Relaxed structures from a DFT study of B substituting for Si at the coincidence interface of Si-terminated CoSi2(111) with N-terminated wurtzite AlN(000-1)

They can include metastable forms and reference structures, such as a clean host or a free molecule. Learned potentials proposed many of the starting structures, and made any amorphous part.

A periodic cell (Al52BCo36N52Si71), relaxed in r2SCAN with the first 53 atoms held:
212
Lattice="11.2757 0 0 -5.6379 9.765 0 -1.1469 0.1713 22.6088" pbc="T T T"
Co 1.336 0.037 0.411
Co 5.09 0.062 0.425
Co 3.143 3.246 0.444
Co -0.554 3.274 0.433
Co -2.417 6.636 0.377
Co 5.113 6.554 0.401
Co 3.284 9.759 0.373
Co 6.971 3.286 0.582
Si -0.534 5.492 1.172
Si 3.195 5.456 1.185
Si 1.358 8.713 1.197
Si 5.07 2.213 1.343
Si 8.859 2.172 1.307
Si 6.989 5.485 1.274
Si 5.119 8.709 1.316
Si -2.42 8.757 1.317
Si 1.305 2.182 1.351
N 0.176 6.709 19.482
N 4.488 2.232 19.63
N 7.559 2.936 19.614
N -0.649 3.712 19.625
N 2.351 4.533 19.625
N 5.415 5.24 19.62
N -2.798 5.924 19.609
N 3.19 7.514 19.621
N -2.012 8.928 19.637
N 0.988 9.7 19.614
N 9.715 0.719 19.677
N 1.488 1.466 19.693
N -5.023 8.213 19.681
Al 6.229 1.706 20.177
Al 4.09 4 20.186
Al 7.144 4.7 20.184
Al -1.04 5.482 20.207
Al 1.856 6.281 20.202
Al -0.272 8.388 20.196
Al 3.259 0.918 20.273
Al -1.973 2.517 20.271
Al 1.117 3.248 20.291
Al 4.889 6.96 20.266
Al -3.301 7.631 20.295
Al 2.716 9.279 20.291
Al 0.179 0.21 20.4
Si 0.177 4.501 22.486
Si -5.459 7.832 22.547
Si 2.111 7.807 22.468
Si -1.71 7.852 22.473
Si -1.66 1.294 22.553
Si 2.057 1.276 22.568
Si 5.848 1.311 22.583
Si 3.943 4.515 22.59
Si -3.594 4.557 22.588
Co 0.189 6.721 22.59
Si -2.418 6.578 2.75
Si 1.351 6.563 2.723
Si 1.345 0.033 2.794
Si 5.088 0.049 2.779
Si 8.873 0.026 2.757
Si -0.53 3.273 2.778
Si 3.203 3.262 2.804
Si 5.103 6.568 2.759
Si 6.976 3.284 2.852
Co -0.505 5.483 3.441
Co 3.203 5.473 3.447
Co 6.974 5.5 3.533
Co 1.337 8.717 3.483
Co 1.329 2.173 3.636
Co 5.083 2.184 3.632
Co 8.881 2.171 3.57
Co -2.414 8.728 3.591
Co 5.1 8.735 3.603
Si -2.398 4.391 4.203
Si 1.347 4.374 4.306
Si 5.085 4.401 4.289
Si -0.531 7.639 4.324
Si 3.211 7.632 4.321
Si -0.539 1.111 4.449
Si 6.998 1.104 4.372
Si -4.298 7.665 4.379
Si 3.201 1.101 4.472
Si -0.491 5.492 5.741
Si 3.201 5.476 5.744
Si 8.89 2.186 5.832
Si 6.969 5.54 5.792
Si 1.356 8.718 5.803
Si 1.336 2.132 5.935
Si 5.097 2.179 5.885
Si -2.403 8.706 5.876
Si 5.09 8.782 5.917
Co -2.408 4.437 6.451
Co 1.377 4.391 6.622
Co 5.084 4.434 6.609
Co 3.172 7.614 6.616
Co -0.494 7.606 6.668
Co -4.289 7.719 6.748
Co 7.077 1.12 6.786
Co 3.184 1.044 6.888
Co -0.579 1.131 6.956
Si -0.556 3.394 7.136
Si 7.02 3.359 7.091
Si 5.079 6.605 7.171
Si 3.217 3.261 7.267
Si -2.433 6.531 7.269
Si -0.48 9.799 7.257
Si 1.341 6.482 7.474
Si 3.214 9.624 7.583
Si -4.335 9.788 7.794
Si -2.413 4.252 8.747
Si 5.197 3.752 8.776
Si 1.458 4.222 8.911
Si -0.59 7.305 8.924
Si 3.231 7.258 8.863
Si 6.966 0.57 9.015
Si -4.427 7.54 9.07
Si -0.764 0.795 9.219
Co 7.15 2.797 9.238
Co -0.526 3.12 9.312
Co 5.107 5.926 9.27
Co 3.408 2.49 9.399
Co -0.927 9.572 9.404
Co -2.54 6.395 9.519
Co 1.489 6.286 10.065
Co 2.939 9.126 10.142
Si 6.99 4.922 10.199
Si 5.457 1.803 10.326
Si 8.953 2.18 10.332
Si 3.573 4.555 10.339
Si -0.687 5.228 10.281
Co -4.813 9.539 10.305
Si 1.226 2.293 10.396
Si 4.911 7.782 10.513
Si 0.672 8.449 10.514
Si 2.946 0.596 10.561
B -3.169 8.19 10.651
N 7.053 4.786 12.048
N 6.036 1.762 12.109
N 9.168 2.387 12.118
N 1.082 3.028 12.131
N 3.96 4.12 12.115
N -1.042 5.37 12.086
N -3.167 7.755 12.141
N 1.898 6.2 12.194
N 4.939 7.135 12.207
N -0.083 8.47 12.191
N 2.755 9.256 12.236
N 0.217 0.182 12.311
N 3.196 0.905 12.347
Al 7.428 2.99 12.634
Al -0.689 3.578 12.646
Al -2.811 5.956 12.609
Al 9.742 0.638 12.74
Al 5.318 5.332 12.668
Al 0.224 6.68 12.74
Al 3.137 7.506 12.746
Al 4.367 2.308 12.774
Al 2.232 4.469 12.754
Al -4.94 8.264 12.814
Al -1.854 8.954 12.784
Al 1.079 9.824 12.798
Al 1.469 1.361 12.919
N -2.851 5.953 14.542
N 7.514 2.975 14.562
N -0.693 3.669 14.566
N 2.302 4.447 14.648
N 5.359 5.241 14.588
N 0.158 6.709 14.638
N 9.726 0.707 14.659
N 4.475 2.259 14.662
N 3.2 7.479 14.659
N -4.987 8.203 14.699
N -1.956 8.956 14.67
N 1.034 9.774 14.675
N 1.479 1.444 14.768
Al 6.22 1.753 15.241
Al -2.014 2.451 15.201
Al 4.054 4.003 15.242
Al 7.103 4.73 15.177
Al -1.134 5.428 15.172
Al 1.907 6.218 15.212
Al 4.942 6.985 15.238
Al -3.26 7.693 15.245
Al -0.237 8.472 15.24
Al 2.779 9.24 15.239
Al 0.169 0.189 15.289
Al 3.222 0.949 15.277
Al 1.025 3.197 15.271
N 6.233 1.727 17.139
N -1.994 2.461 17.116
N 4.075 3.988 17.142
N 7.118 4.716 17.096
N -1.128 5.435 17.068
N 1.92 6.227 17.1
N 4.945 6.981 17.142
N -3.286 7.696 17.142
N -0.261 8.473 17.117
N 2.771 9.242 17.14
N 0.172 0.2 17.186
N 3.215 0.948 17.172
N 1.047 3.213 17.161
Al 0.172 6.706 17.627
Al 4.495 2.225 17.731
Al 7.555 2.962 17.711
Al -0.687 3.706 17.724
Al 2.334 4.492 17.726
Al 5.391 5.237 17.718
Al -2.836 5.948 17.709
Al 3.203 7.49 17.717
Al -1.994 8.951 17.736
Al 1.03 9.721 17.715
Al 9.716 0.711 17.764
Al 1.473 1.454 17.775
Al -5.022 8.216 17.768

A periodic cell (Al52BCo36N52Si71), relaxed in r2SCAN with the first 53 atoms held:
212
Lattice="11.2757 0 0 -5.6379 9.765 0 -1.1469 0.1713 22.6088" pbc="T T T"
Co 1.336 0.037 0.411
Co 5.09 0.062 0.425
Co 3.143 3.246 0.444
Co -0.554 3.274 0.433
Co -2.417 6.636 0.377
Co 5.113 6.554 0.401
Co 3.284 9.759 0.373
Co 6.971 3.286 0.582
Si -0.534 5.492 1.172
Si 3.195 5.456 1.185
Si 1.358 8.713 1.197
Si 5.07 2.213 1.343
Si 8.859 2.172 1.307
Si 6.989 5.485 1.274
Si 5.119 8.709 1.316
Si -2.42 8.757 1.317
Si 1.305 2.182 1.351
N 0.176 6.709 19.482
N 4.488 2.232 19.63
N 7.559 2.936 19.614
N -0.649 3.712 19.625
N 2.351 4.533 19.625
N 5.415 5.24 19.62
N -2.798 5.924 19.609
N 3.19 7.514 19.621
N -2.012 8.928 19.637
N 0.988 9.7 19.614
N 9.715 0.719 19.677
N 1.488 1.466 19.693
N -5.023 8.213 19.681
Al 6.229 1.706 20.177
Al 4.09 4 20.186
Al 7.144 4.7 20.184
Al -1.04 5.482 20.207
Al 1.856 6.281 20.202
Al -0.272 8.388 20.196
Al 3.259 0.918 20.273
Al -1.973 2.517 20.271
Al 1.117 3.248 20.291
Al 4.889 6.96 20.266
Al -3.301 7.631 20.295
Al 2.716 9.279 20.291
Al 0.179 0.21 20.4
Si 0.177 4.501 22.486
Si -5.459 7.832 22.547
Si 2.111 7.807 22.468
Si -1.71 7.852 22.473
Si -1.66 1.294 22.553
Si 2.057 1.276 22.568
Si 5.848 1.311 22.583
Si 3.943 4.515 22.59
Si -3.594 4.557 22.588
Co 0.189 6.721 22.59
Si 8.863 0.034 2.75
Si -2.432 6.582 2.75
Si 1.341 6.564 2.721
Si 1.331 0.042 2.789
Si 5.081 0.059 2.779
Si -0.54 3.271 2.777
Si 3.195 3.266 2.805
Si 5.09 6.567 2.756
Si 6.962 3.281 2.851
Co -0.522 5.482 3.43
Co 3.194 5.476 3.444
Co 6.958 5.49 3.525
Co 1.332 8.726 3.47
Co 1.317 2.176 3.642
Co 5.071 2.191 3.643
Co 8.867 2.173 3.573
Co -2.429 8.747 3.58
Co 5.084 8.743 3.588
Si -2.412 4.39 4.197
Si 1.333 4.38 4.295
Si 5.066 4.401 4.311
Si -0.54 7.648 4.276
Si 3.196 7.637 4.311
Si -4.315 7.664 4.331
Si -0.555 1.117 4.45
Si 6.98 1.108 4.381
Si 3.189 1.122 4.474
Si -0.515 5.497 5.726
Si 3.169 5.476 5.739
Si 8.86 2.193 5.832
Si 6.925 5.533 5.774
Si 1.338 8.734 5.793
Si 1.321 2.142 5.95
Si 5.068 2.193 5.912
Si -2.435 8.761 5.863
Si 5.041 8.796 5.891
Co -2.447 4.443 6.448
Co 1.343 4.401 6.598
Co -0.519 7.64 6.57
Co 3.142 7.609 6.601
Co 5.047 4.447 6.652
Co -4.328 7.733 6.655
Co 7.05 1.121 6.798
Co -0.62 1.128 6.949
Co 3.176 1.086 6.915
Si -0.569 3.4 7.138
Si 6.975 3.356 7.115
Si -2.429 6.577 7.114
Si 5.05 6.626 7.132
Si 3.18 3.304 7.322
Si -0.516 9.775 7.277
Si 1.275 6.521 7.44
Si 3.176 9.599 7.596
Si -4.349 9.798 7.726
Si -2.433 4.128 8.732
Si 5.186 3.832 8.878
Si 1.422 4.323 8.903
Si 3.187 7.207 8.877
Si -0.728 7.364 8.854
Si -4.532 7.544 8.921
Si 6.915 0.552 9.011
Si -0.79 0.742 9.214
Co 5.14 6.009 9.212
Co 7.123 2.761 9.251
Co -0.552 3.054 9.295
Co -2.661 6.265 9.314
Co -1.022 9.622 9.448
Co 3.397 2.624 9.521
Co 1.229 6.453 9.85
Co 2.881 9.125 10.131
Si 6.995 4.878 10.215
Si -0.78 5.255 10.242
Si 8.931 2.125 10.338
Co -4.78 9.537 10.257
Si 5.473 1.79 10.372
Si 1.231 2.421 10.407
Si 4.896 7.823 10.482
Si -2.861 8.15 10.456
Si 0.539 8.494 10.519
Si 2.943 0.755 10.603
B 3.98 3.812 10.766
N 6.06 1.737 12.148
N 9.179 2.374 12.121
N 1.095 3.051 12.143
N 7.079 4.776 12.064
N -1.04 5.363 12.074
N 1.927 6.188 12.149
N 4.069 4.027 12.171
N 4.965 7.126 12.173
N -3.105 7.757 12.232
N -0.091 8.476 12.236
N 2.774 9.242 12.23
N 0.237 0.184 12.285
N 3.208 0.922 12.39
Al -0.683 3.585 12.64
Al -2.783 5.944 12.635
Al 9.758 0.626 12.736
Al 7.451 2.977 12.653
Al 2.271 4.477 12.692
Al 5.368 5.343 12.679
Al 0.257 6.662 12.71
Al 3.151 7.485 12.714
Al -4.917 8.265 12.797
Al 1.112 9.8 12.812
Al 1.468 1.373 12.924
Al 4.428 2.24 12.887
Al -1.831 8.976 12.869
N 7.529 2.965 14.578
N -0.679 3.666 14.563
N 2.337 4.439 14.612
N 5.376 5.238 14.59
N -2.838 5.94 14.563
N 0.174 6.699 14.626
N 3.221 7.471 14.643
N 9.744 0.7 14.655
N 4.5 2.239 14.734
N -4.974 8.202 14.689
N -1.941 8.964 14.726
N 1.057 9.762 14.689
N 1.49 1.443 14.773
Al -1.993 2.445 15.204
Al 7.118 4.721 15.191
Al -1.115 5.423 15.175
Al 1.926 6.208 15.189
Al 4.956 6.985 15.235
Al 2.802 9.226 15.238
Al 0.182 0.185 15.291
Al 3.223 0.946 15.319
Al 6.252 1.735 15.272
Al 1.044 3.205 15.258
Al 4.07 4.004 15.255
Al -3.252 7.685 15.251
Al -0.213 8.458 15.253
N -1.983 2.457 17.117
N 4.084 3.989 17.149
N 7.124 4.71 17.104
N -1.118 5.432 17.071
N 1.931 6.221 17.087
N 4.954 6.979 17.139
N -3.282 7.692 17.147
N -0.248 8.466 17.126
N 2.784 9.236 17.14
N 0.181 0.198 17.187
N 3.217 0.947 17.197
N 6.248 1.719 17.159
N 1.058 3.215 17.154
Al 0.184 6.699 17.627
Al 4.505 2.224 17.736
Al 7.567 2.958 17.717
Al -0.677 3.704 17.723
Al 2.342 4.492 17.727
Al 5.399 5.237 17.722
Al -2.828 5.944 17.71
Al 3.211 7.484 17.715
Al -1.987 8.944 17.739
Al 1.042 9.712 17.721
Al 9.724 0.707 17.766
Al 1.476 1.456 17.781
Al -5.015 8.214 17.771

A periodic cell (Al52BCo36N52Si71), relaxed in r2SCAN with the first 53 atoms held:
212
Lattice="11.2757 0 0 -5.6379 9.765 0 -1.1469 0.1713 22.6088" pbc="T T T"
Co 1.336 0.037 0.411
Co 5.09 0.062 0.425
Co 3.143 3.246 0.444
Co -0.554 3.274 0.433
Co -2.417 6.636 0.377
Co 5.113 6.554 0.401
Co 3.284 9.759 0.373
Co 6.971 3.286 0.582
Si -0.534 5.492 1.172
Si 3.195 5.456 1.185
Si 1.358 8.713 1.197
Si 5.07 2.213 1.343
Si 8.859 2.172 1.307
Si 6.989 5.485 1.274
Si 5.119 8.709 1.316
Si -2.42 8.757 1.317
Si 1.305 2.182 1.351
N 0.176 6.709 19.482
N 4.488 2.232 19.63
N 7.559 2.936 19.614
N -0.649 3.712 19.625
N 2.351 4.533 19.625
N 5.415 5.24 19.62
N -2.798 5.924 19.609
N 3.19 7.514 19.621
N -2.012 8.928 19.637
N 0.988 9.7 19.614
N 9.715 0.719 19.677
N 1.488 1.466 19.693
N -5.023 8.213 19.681
Al 6.229 1.706 20.177
Al 4.09 4 20.186
Al 7.144 4.7 20.184
Al -1.04 5.482 20.207
Al 1.856 6.281 20.202
Al -0.272 8.388 20.196
Al 3.259 0.918 20.273
Al -1.973 2.517 20.271
Al 1.117 3.248 20.291
Al 4.889 6.96 20.266
Al -3.301 7.631 20.295
Al 2.716 9.279 20.291
Al 0.179 0.21 20.4
Si 0.177 4.501 22.486
Si -5.459 7.832 22.547
Si 2.111 7.807 22.468
Si -1.71 7.852 22.473
Si -1.66 1.294 22.553
Si 2.057 1.276 22.568
Si 5.848 1.311 22.583
Si 3.943 4.515 22.59
Si -3.594 4.557 22.588
Co 0.189 6.721 22.59
Si 8.867 0.033 2.745
Si -2.421 6.577 2.746
Si 1.346 6.566 2.719
Si 5.096 6.57 2.749
Si 1.337 0.034 2.775
Si 5.098 0.051 2.762
Si -0.537 3.274 2.774
Si 3.203 3.279 2.784
Si 6.974 3.289 2.859
Co -0.514 5.479 3.442
Co 3.202 5.477 3.447
Co 6.969 5.511 3.541
Co 1.338 8.729 3.479
Co 1.334 2.182 3.616
Co 5.071 2.186 3.638
Co 8.878 2.17 3.593
Co -2.407 8.737 3.571
Co 5.087 8.736 3.58
Si -2.404 4.388 4.201
Si 1.341 4.388 4.294
Si 5.081 4.412 4.279
Si -0.518 7.633 4.289
Si 3.192 7.635 4.314
Si -4.303 7.682 4.34
Si -0.539 1.118 4.408
Si 3.19 1.107 4.384
Si 6.998 1.105 4.364
Si 3.19 5.487 5.744
Si -0.485 5.496 5.751
Si 6.948 5.568 5.788
Si -2.383 8.729 5.817
Si 1.332 8.734 5.809
Si 4.996 8.784 5.85
Si 8.9 2.144 5.88
Si 1.33 2.16 5.866
Si 5.133 2.215 5.859
Co -2.424 4.454 6.458
Co 1.392 4.377 6.605
Co 5.067 4.432 6.619
Co -0.507 7.641 6.611
Co 3.156 7.625 6.611
Co -4.324 8.009 6.736
Co 7.002 1.12 6.804
Co -0.41 1.052 6.947
Co 2.666 0.76 7.136
Si -0.55 3.37 7.141
Si 7.02 3.362 7.106
Si -2.475 6.606 7.153
Si 5.095 6.643 7.15
Si 4.975 0.078 7.302
Si 3.176 3.115 7.276
Si 1.315 6.486 7.457
Si 3.215 9.659 7.566
B -4.544 9.553 8.16
Si 5.184 3.719 8.784
Si -2.418 4.111 8.756
Si 1.445 4.216 8.891
Si -0.685 7.311 8.879
Si 3.203 7.269 8.859
Si -4.511 7.473 8.921
Si 6.915 0.523 9.022
Si -0.697 0.778 9.183
Co 7.126 2.744 9.237
Co 5.083 5.898 9.235
Co -0.519 3.074 9.312
Co -2.603 6.246 9.348
Co 3.389 2.514 9.421
Co -0.978 9.544 9.478
Co 1.474 6.265 10.066
Co 2.978 9.16 10.129
Si 6.988 4.881 10.197
Si 8.947 2.093 10.326
Si 3.56 4.566 10.349
Si -0.74 5.224 10.272
Co -4.832 9.448 10.3
Si 5.445 1.785 10.351
Si 1.218 2.326 10.418
Si 4.929 7.705 10.524
Si -2.874 8.109 10.492
Si 0.653 8.402 10.511
Si 2.939 0.704 10.591
N 6.036 1.751 12.129
N 9.173 2.363 12.114
N 3.96 4.116 12.127
N 7.056 4.77 12.055
N -1.04 5.353 12.097
N 1.082 3.025 12.151
N 1.899 6.19 12.198
N 4.947 7.11 12.226
N -0.075 8.454 12.212
N 2.768 9.243 12.226
N 0.231 0.163 12.314
N -3.108 7.741 12.262
N 3.197 0.912 12.379
Al 7.437 2.973 12.637
Al -0.692 3.566 12.648
Al -2.798 5.924 12.642
Al 9.754 0.621 12.742
Al 5.325 5.312 12.687
Al 4.375 2.313 12.797
Al 2.235 4.463 12.768
Al 0.225 6.662 12.752
Al 3.141 7.493 12.751
Al -4.924 8.249 12.822
Al 1.094 9.81 12.798
Al 1.464 1.355 12.937
Al -1.823 8.976 12.858
N 7.521 2.963 14.567
N -0.691 3.658 14.572
N 5.365 5.23 14.602
N -2.846 5.931 14.57
N 0.16 6.699 14.65
N 9.734 0.696 14.661
N 4.479 2.256 14.679
N 2.305 4.441 14.659
N 3.204 7.471 14.663
N -4.98 8.194 14.708
N -1.942 8.964 14.718
N 1.044 9.764 14.677
N 1.481 1.438 14.783
Al 6.226 1.744 15.245
Al -2.009 2.441 15.205
Al 7.107 4.715 15.192
Al -1.128 5.414 15.186
Al 1.91 6.212 15.22
Al 4.948 6.978 15.243
Al 2.786 9.232 15.244
Al 0.174 0.178 15.297
Al 3.224 0.954 15.3
Al 1.025 3.192 15.279
Al 4.057 4 15.255
Al -3.253 7.682 15.252
Al -0.222 8.464 15.258
N 6.236 1.721 17.142
N -1.991 2.455 17.119
N 4.077 3.985 17.15
N 7.119 4.708 17.106
N -1.123 5.429 17.078
N 1.924 6.223 17.105
N 4.947 6.977 17.145
N -3.283 7.691 17.149
N -0.253 8.468 17.129
N 2.776 9.238 17.143
N 0.175 0.195 17.192
N 3.216 0.948 17.187
N 1.048 3.209 17.167
Al 0.176 6.701 17.631
Al 4.499 2.223 17.736
Al 7.557 2.956 17.714
Al -0.686 3.7 17.728
Al 2.336 4.489 17.73
Al 5.393 5.233 17.722
Al -2.834 5.943 17.711
Al 3.206 7.487 17.719
Al -1.991 8.947 17.738
Al 1.035 9.717 17.72
Al 9.719 0.707 17.767
Al 1.474 1.451 17.78
Al -5.018 8.212 17.77

A slab (Al52BCo36N52Si71, net moment 5 μB), relaxed in r2SCAN with the first 53 atoms held:
212
Lattice="11.2757 0 0 -5.6379 9.765 0 0 0 33.66" pbc="T T F"
N 0.176 6.709 13.651
N 9.715 0.719 13.846
N 4.488 2.232 13.799
N 7.559 2.936 13.782
N -0.649 3.712 13.794
N 2.351 4.533 13.793
N 5.415 5.24 13.789
N -2.798 5.924 13.778
N 3.19 7.514 13.79
N 6.253 8.213 13.85
N -2.012 8.928 13.806
N 0.988 9.7 13.783
N 1.488 1.466 13.862
Al 6.229 1.706 14.346
Al 3.259 0.918 14.441
Al 9.303 2.517 14.44
Al 4.09 4 14.354
Al 7.144 4.7 14.353
Al -1.04 5.482 14.376
Al 1.856 6.281 14.371
Al 4.889 6.96 14.434
Al -0.272 8.388 14.364
Al 1.117 3.248 14.46
Al -3.301 7.631 14.463
Al 2.716 9.279 14.459
Al 0.179 0.21 14.569
Si 2.111 7.807 16.637
Si -1.71 7.852 16.642
Si 2.057 1.276 16.737
Si 9.616 1.294 16.721
Si 0.177 4.501 16.654
Si 5.817 7.832 16.716
Si 5.848 1.311 16.752
Si 3.943 4.515 16.758
Si 7.682 4.557 16.756
Co 0.189 6.721 16.759
Co 0.189 0.208 17.189
Co 3.943 0.233 17.203
Co 7.775 0.165 17.151
Co -1.701 3.445 17.211
Co 1.996 3.418 17.222
Co 3.966 6.725 17.178
Co -3.564 6.808 17.154
Co 5.824 3.458 17.36
Si -1.681 5.663 17.95
Si 2.048 5.628 17.963
Si 0.211 8.884 17.974
Si 7.712 2.344 18.084
Si 0.158 2.354 18.128
Si 3.924 2.384 18.12
Si 5.842 5.656 18.052
Si -3.567 8.929 18.094
Si 3.972 8.88 18.094
B -1.569 7.215 6.186
N -1.202 5.769 6.429
N -3 7.631 6.428
N -0.487 8.262 6.434
N 3.163 1.025 6.511
N 9.276 2.492 6.486
N 1.985 6.236 6.535
N 5.045 6.97 6.52
N 0.206 0.188 6.575
N 6.202 1.612 6.588
N 0.981 3.299 6.586
N 4.08 3.966 6.633
N 7.08 4.633 6.563
N 2.745 9.2 6.563
Al -0.809 3.815 6.832
Al 9.698 0.776 6.905
Al 7.554 2.925 6.906
Al 5.426 5.239 6.929
Al 3.314 7.414 6.897
Al 6.363 8.15 6.857
Al 0.924 9.572 6.86
Al 1.492 1.514 6.953
Al 4.458 2.18 6.969
Al 2.343 4.538 6.959
Al -2.997 5.835 7.049
Al 0.35 6.662 7.046
Al -2.063 9.152 7.045
N -0.692 3.767 8.808
N 6.32 8.243 8.826
N 1.016 9.681 8.807
N 9.731 0.691 8.851
N 1.438 1.49 8.895
N 4.514 2.218 8.918
N 7.535 2.91 8.9
N 2.356 4.447 8.901
N 5.363 5.211 8.917
N -2.877 5.956 8.938
N 0.193 6.718 8.937
N 3.247 7.505 8.878
N -2.006 8.997 8.934
Al 9.297 2.464 9.333
Al 0.181 0.201 9.414
Al 3.181 0.989 9.428
Al 6.242 1.682 9.406
Al 1.022 3.237 9.414
Al 4.085 3.968 9.444
Al 7.093 4.671 9.394
Al -1.129 5.474 9.419
Al 1.963 6.232 9.375
Al 4.982 6.994 9.351
Al -0.279 8.466 9.423
Al 2.78 9.228 9.387
Al -3.281 7.717 9.45
N 6.237 1.689 11.341
N 9.309 2.459 11.306
N 1.049 3.219 11.344
N 7.12 4.696 11.341
N -1.118 5.448 11.315
N 1.944 6.232 11.3
N 4.964 6.995 11.323
N -0.271 8.479 11.32
N 2.768 9.249 11.323
N 0.178 0.205 11.354
N 3.192 0.963 11.362
N 4.082 3.972 11.367
N -3.3 7.709 11.363
Al 7.564 2.94 11.84
Al 0.191 6.713 11.774
Al 3.223 7.495 11.845
Al 9.721 0.716 11.891
Al 1.466 1.466 11.913
Al 4.502 2.213 11.873
Al -0.68 3.709 11.871
Al 2.345 4.49 11.866
Al 5.395 5.237 11.853
Al -2.845 5.946 11.857
Al 6.25 8.225 11.915
Al -2.006 8.965 11.877
Al 1.031 9.709 11.873
Si 7.718 0.202 19.546
Si -3.569 6.734 19.539
Si 0.19 6.718 19.49
Si 3.954 6.72 19.545
Si 0.188 0.208 19.58
Si 3.943 0.217 19.564
Si -1.696 3.456 19.566
Si 2.053 3.456 19.579
Si 5.826 3.465 19.631
Co -1.669 5.647 20.23
Co 2.049 5.648 20.24
Co 0.192 8.864 20.229
Co 7.715 2.364 20.344
Co 5.833 5.652 20.323
Co -3.568 8.893 20.342
Co 3.948 8.885 20.34
Co 0.181 2.374 20.366
Co 3.935 2.376 20.365
Si 2.064 1.292 21.117
Si 5.828 1.269 21.073
Si 9.586 1.287 21.114
Si 0.187 4.556 21.086
Si 3.939 4.568 21.075
Si 7.724 4.56 21.07
Si -1.682 7.801 21.074
Si 2.064 7.8 21.077
Si 5.831 7.803 21.104
Si 7.714 2.381 22.643
Si -1.682 5.641 22.572
Si 2.07 5.639 22.578
Si 5.833 5.639 22.623
Si -3.565 8.888 22.646
Si 0.195 8.882 22.557
Si 3.956 8.886 22.645
Si 0.193 2.382 22.669
Si 3.949 2.382 22.656
Co 2.081 1.288 23.421
Co 5.832 1.28 23.366
Co 9.58 1.287 23.418
Co 0.193 4.574 23.384
Co 3.945 4.562 23.378
Co 7.722 4.559 23.372
Co -1.677 7.801 23.363
Co 2.066 7.802 23.366
Co 5.834 7.801 23.407
Si -1.68 3.473 24.145
Si 2.067 3.476 24.148
Si 5.834 3.46 24.133
Si 0.193 0.208 24.162
Si 3.966 0.195 24.152
Si 7.697 0.195 24.151
Si -3.548 6.724 24.153
Si 0.195 6.732 24.15
Si 3.939 6.726 24.153
Si 2.118 1.268 25.717
Si 5.833 1.301 25.658
Si 9.55 1.268 25.716
Si 0.196 4.601 25.69
Si 3.949 4.554 25.683
Si 7.718 4.553 25.678
Si -1.687 7.8 25.654
Si 2.079 7.798 25.657
Si 5.835 7.806 25.706
Co 0.196 0.223 26.442
Co 4.012 0.176 26.432
Co 7.656 0.176 26.431
Co -1.672 3.458 26.427
Co 2.064 3.458 26.429
Co 5.835 3.472 26.424
Co -3.56 6.718 26.448
Co 3.955 6.719 26.447
Co 0.196 6.783 26.433
Si 3.941 2.393 27.049
Si 7.728 2.394 27.05
Si 0.196 2.386 27.063
Si -1.682 5.607 27.064
Si 2.073 5.609 27.064
Si 5.836 5.632 27.096
Si -3.578 8.9 27.068
Si 3.971 8.899 27.067
